Computed values

monoclinic ZrO2 in P21/c, Ca on Zr's site next to Ti on Zr's site, charge -1, spin 1/2, about C1 symmetry, nucleus: O with 1 Ti at 1.86 Å, 1 Zr at 2.14 Å and 1 Ca at 2.56 Å, 2.17 Å from the atom with the most spin by PBEsol on HSE06 geometries (remark: this charge is never the stable one) → isotropic hyperfine interaction with the oxygen-17 nucleus -33.2 MHz, anisotropic ¹⁷O hyperfine coupling constant b (A∥ = a + 2b) -55.7 MHz, electric quadrupole interaction constant eQV_zz/h of O-17 -5.40 MHz, ∫(ρ↑ − ρ↓) dV over the atom's Voronoi cell 0.367 electrons
Si2N2O in Cmc21, Al on Si's site next to P on Si's site, charge +1, spin 1/2, about C1 symmetry, nucleus: O with 2 Si at 1.61 to 1.64 Å, 2.65 Å from the atom with the most spin by HSE06 → isotropic hyperfine interaction with the oxygen-17 nucleus -10.7 MHz, anisotropic ¹⁷O hyperfine coupling constant b (A∥ = a + 2b) -4.71 MHz, electric quadrupole interaction constant eQV_zz/h of O-17 -5.12 MHz, nuclear quadrupole coupling asymmetry η 0.24, ∫(ρ↑ − ρ↓) dV over the atom's Voronoi cell 0.024 electrons, site-projected net spin of s character (PAW sphere) 0.001 electrons
anatase TiO2 in I41/amd, vanadium at the Ti position, charge 0, spin 1/2, about Cs symmetry, nucleus: O with 2 Ti at 1.88 to 1.90 Å and 1 V at 2.08 Å, 2.08 Å from the atom with the most spin by PBEsol on HSE06 geometries → isotropic hyperfine interaction with the oxygen-17 nucleus 1.17 MHz, anisotropic ¹⁷O hyperfine coupling constant b (A∥ = a + 2b) -1.71 MHz, electric quadrupole interaction constant eQV_zz/h of O-17 1.00 MHz, ∫(ρ↑ − ρ↓) dV over the atom's Voronoi cell 0.010 electrons
zincite (ZnO), (Ag_Zn + H_i) complex, charge +1, spin 1/2, about Cs symmetry, nucleus: O with 3 Zn at 2.01 Å and 1 Ag at 2.17 Å, 2.17 Å from the atom with the most spin by DD-PBE0 on HSE06 geometries (remark: sensitive to the k-mesh) → isotropic hyperfine interaction with the oxygen-17 nucleus -54.1 MHz, anisotropic ¹⁷O hyperfine coupling constant b (A∥ = a + 2b) -39.3 MHz, electric quadrupole interaction constant eQV_zz/h of O-17 -4.72 MHz, ∫(ρ↑ − ρ↓) dV over the atom's Voronoi cell 0.237 electrons
monoclinic HfO2 in P21/c, (Ba_Hf + v_O) complex, charge -1, spin 1/2, on the O site with 3 Hf at a mean 2.08 Å, about C1 symmetry, nucleus: O with 4 Hf at 2.07 to 2.25 Å, 5.52 Å from the atom with the most spin by r2SCAN on HSE06 geometries (remark: in a test radical the isotropic part was over 25% off the all-electron value) → isotropic hyperfine interaction with the oxygen-17 nucleus -9.01 MHz, anisotropic ¹⁷O hyperfine coupling constant b (A∥ = a + 2b) -1.49 MHz
corundum (Al2O3), (Ca_Al + La_Al) complex, charge 0, spin 1/2, about C1 symmetry, nucleus: O with 4 Al at 1.84 to 1.98 Å, 2.74 Å from the atom with the most spin by PBEsol on HSE06 geometries → isotropic hyperfine interaction with the oxygen-17 nucleus -2.49 MHz, anisotropic ¹⁷O hyperfine coupling constant b (A∥ = a + 2b) -4.24 MHz, electric quadrupole interaction constant eQV_zz/h of O-17 2.07 MHz, ∫(ρ↑ − ρ↓) dV over the atom's Voronoi cell 0.025 electrons
hexagonal La2O3 in P-3m1, Ti_La defect, charge +2, spin 1/2, about Cs symmetry, nucleus: O with 5 La at 2.67 to 2.81 Å and 4 O at 2.96 to 2.97 Å, with the most spin by PBEsol on HSE06 geometries → isotropic hyperfine interaction with the oxygen-17 nucleus -20.7 MHz, anisotropic ¹⁷O hyperfine coupling constant b (A∥ = a + 2b) -82.7 MHz, electric quadrupole interaction constant eQV_zz/h of O-17 -9.76 MHz, ∫(ρ↑ − ρ↓) dV over the atom's Voronoi cell 0.592 electrons
tetragonal rutile SnO2, Zn_Sn defect, charge +2, spin 2, about C2v symmetry, nucleus: O with 1 Zn at 2.08 Å and 2 Sn at 2.19 Å, 2.9 Å from the atom with the most spin, mean of 2 alike by HSE06 (remark: a lower, rearranged state exists) → isotropic hyperfine interaction with the oxygen-17 nucleus -13.0 MHz, anisotropic ¹⁷O hyperfine coupling constant b (A∥ = a + 2b) -32.5 MHz, electric quadrupole interaction constant eQV_zz/h of O-17 -13.5 MHz, nuclear quadrupole coupling asymmetry η 0.04, ∫(ρ↑ − ρ↓) dV over the atom's Voronoi cell 0.907 electrons, site-projected net spin of s character (PAW sphere) 0.013 electrons
α-quartz SiO2 in P3221, Cd_Si defect, charge -1, spin 1/2, about C1 symmetry, nucleus: O with 1 Si at 1.66 Å and 1 Cd at 2.40 Å, with the most spin by r2SCAN on HSE06 geometries (remark: in a test radical the isotropic part was over 25% off the all-electron value) → isotropic hyperfine interaction with the oxygen-17 nucleus -86.9 MHz, anisotropic ¹⁷O hyperfine coupling constant b (A∥ = a + 2b) -118 MHz
c-In2O3, (Sn_In + O_i) complex, charge 0, spin 1/2, on the In site with 6 O at a mean 2.19 Å, about C1 symmetry, nucleus: O with 4 In at 2.08 to 2.25 Å, 2.52 Å from the atom with the most spin by DD-PBE0 on HSE06 geometries (remark: this charge is never the stable one) → isotropic hyperfine interaction with the oxygen-17 nucleus -6.43 MHz, anisotropic ¹⁷O hyperfine coupling constant b (A∥ = a + 2b) -4.91 MHz, electric quadrupole interaction constant eQV_zz/h of O-17 1.19 MHz, ∫(ρ↑ − ρ↓) dV over the atom's Voronoi cell 0.025 electrons
zircon-type HfSiO4, (Si_Hf + H_i) complex, charge 0, spin 1/2, about C1 symmetry, nucleus: O with 1 Si at 1.61 Å and 1 Hf at 2.15 Å, 2.54 Å from the atom with the most spin by r2SCAN on HSE06 geometries (remark: this charge is never the stable one; in a test radical the isotropic part was over 25% off the all-electron value) → isotropic hyperfine interaction with the oxygen-17 nucleus -83.2 MHz, anisotropic ¹⁷O hyperfine coupling constant b (A∥ = a + 2b) -7.90 MHz
HfZrO4 in Pc, (W_Hf + H_i) complex, polar orthorhombic phase, Hf and Zr in alternate (001) planes, charge -2, spin 1/2, about C1 symmetry, nucleus: O with 2 Zr at 2.11 to 2.26 Å, 1 Hf at 2.27 Å and 1 W at 2.29 Å, 2.29 Å from the atom with the most spin by PBEsol on HSE06 geometries → isotropic hyperfine interaction with the oxygen-17 nucleus -6.91 MHz, anisotropic ¹⁷O hyperfine coupling constant b (A∥ = a + 2b) -2.55 MHz, electric quadrupole interaction constant eQV_zz/h of O-17 -1.70 MHz, ∫(ρ↑ − ρ↓) dV over the atom's Voronoi cell 0.024 electrons